According to DFT (PBEsol), SnSiO4 (Cmmm) ((100)-plane biaxial strain: -3%) has a mean atomic volume of 10 Å^3/atom.